Computed values

At the r²SCAN level, the (100) surface of Ni3Ga2GeSi3 [Pmmn] (no spin) shows an electron work function of 4.9 eV.
At the r²SCAN level, Zr2KCO2 (0001) [P-3m1] shows an electron work function of 2.6 eV.
At the r²SCAN+rVV10 level, CdHgCuTe3 (001) [C2/m] shows an electron work function of 6.1 eV.
At the r²SCAN level, ordered Ni2Ge0.5Si0.5 (013) [Pnma] (without spin polarization) shows an electron work function of 4.6 eV.
At the LDA level, ZnIrZr (001) [Cmcm] shows an electron work function of 4.8 eV.
According to r²SCAN, vanadium diboride (112) [I41/amd] has an electron work function of 4.7 eV. In the lab, VB2 (P6/mmm) shows a work function of 3.98 eV (extrapolated to 0 K from linear high-temperature dependence).
According to r²SCAN, the (100) surface of ScTi8O6 [P2/c] has an electron work function of 3.0 eV.
At the r²SCAN level, Mo2Nb3Ge3C (10-10) [P63/mcm] shows an electron work function of 4.8 eV.
According to r²SCAN, the (33-2) surface of Na8Ta9N18 [C2/m] has an electron work function of 4.5 eV.
According to r²SCAN, MoY6Sb2 (10-10) [P-62m] has an electron work function of 2.9 eV.
According to r²SCAN, AlTiRh2 (112) [I4/mmm] has an electron work function of 4.5 eV.
At the r²SCAN level, Au4Ti4N3 (0001) [R-3m] shows an electron work function of 4.9 eV.
At the r²SCAN level, Au6HfY (110) [P4mm] shows an electron work function of 4.2 eV.
According to r²SCAN, CoFeMn (110) [P21/m] has an electron work function of 3.8 eV.
According to r²SCAN, Zr5CN4 (31-2) [C2/m] has an electron work function of 2.3 eV.
At the r²SCAN+rVV10 level, Al3Ir4Li (114) [I4/mmm] shows an electron work function of 4.9 eV.